Calculated properties

Compound & Space group & Case & Method & Remark & Result \\
\hline
ScV3Ru4 & No. 123 & - & PBEsol+SOC & - & density of states within about 0.2 eV of the Fermi energy 1.139 states/eV per atom \\
CoPt4Ni & P4/mmm & +0.75% uniaxial strain along [100] & hybrid DFT (HSE06) & - & density of states within about 0.2 eV of the Fermi energy 0.348 states/eV per atom; spin polarisation in the vicinity of the Fermi level -14.90 %; maximum local spin moment 2.450 μ_B; E_strained − E_unstrained 0.854 meV atom⁻¹; applied uniaxial stress (σ > 0 for tension) 2.329 GPa \\
ZrTa2C & No. 65 & - & vdW-DF-cx & - & density of states within about 0.2 eV of the Fermi energy 0.541 states/eV per atom; average electron speed at the Fermi level 3.698 10⁵ m/s \\
Ta2VFeCo2 & No. 12 & - & r2SCAN+rVV10 & - & density of states within about 0.2 eV of the Fermi energy 1.098 states/eV per atom \\
Mo2VN3 & No. 38 & - & DFT (r2SCAN) & - & density of states within about 0.2 eV of the Fermi energy 0.503 states/eV per atom; ħω_p (directional average) 5.607 eV; ⟨ρλ⟩ (orientational average) 7.575 10⁻¹⁶ Ω m² \\
LaIrAs & No. 109 & under biaxial strain of +1% in the (100) plane & vdW-DF-C09 & - & density of states within about 0.2 eV of the Fermi energy 0.580 states/eV per atom \\
CoV & No. 221 & - & r2SCAN+SOC & - & density of states within about 0.2 eV of the Fermi energy 0.512 states/eV per atom; maximum local spin moment 1.517 μ_B; largest absolute orbital contribution to an atom's magnetic moment 0.042 μ_B \\
cubic BaMoO3 & - & uniaxially strained by -0.5% along [001] & DFT (r2SCAN) & - & density of states within about 0.2 eV of the Fermi energy 0.381 states/eV per atom; E_strained − E_unstrained 0.142 meV atom⁻¹; applied uniaxial stress (σ > 0 for tension) -0.922 GPa \\
MnFe2Co3 & P4/mmm & - & MS1 & - & density of states within about 0.2 eV of the Fermi energy 0.274 states/eV per atom; spin polarisation in the vicinity of the Fermi level 56.97 %; maximum local spin moment 3.220 μ_B \\
Hf2TiSe4Te2 & No. 156 & - & DFT (LDA) & - & density of states within about 0.2 eV of the Fermi energy 0.262 states/eV per atom \\
Nb5Al3 & No. 65 & - & rSCAN & - & density of states within about 0.2 eV of the Fermi energy 0.603 states/eV per atom \\
TaSe2 & R-3m & +3.38% shear strain between [1-100] and [11-20] & HSE06+D3(BJ) & - & density of states within about 0.2 eV of the Fermi energy 0.419 states/eV per atom; average electron speed at the Fermi level 6.455 10⁵ m/s; E_strained − E_unstrained 4.797 meV atom⁻¹; shear stress 2.233 GPa \\
TaIrAl & No. 107 & - & rev-vdW-DF2 & - & density of states within about 0.2 eV of the Fermi energy 0.608 states/eV per atom; average electron speed at the Fermi level 4.101 10⁵ m/s \\
MoCu2 & No. 139 & - & HISS+SOC & - & density of states within about 0.2 eV of the Fermi energy 0.475 states/eV per atom; average electron speed at the Fermi level 6.002 10⁵ m/s \\
TiMoRu2 & No. 63 & using the TiTaRu2 cell parameters & r2SCAN+SOC & - & density of states within about 0.2 eV of the Fermi energy 0.906 states/eV per atom \\
Mg2CuSn & P4/mmm & - & DFT (PBEsol) & doubtful & density of states within about 0.2 eV of the Fermi energy 0.342 states/eV per atom; average electron speed at the Fermi level 10.01 10⁵ m/s \\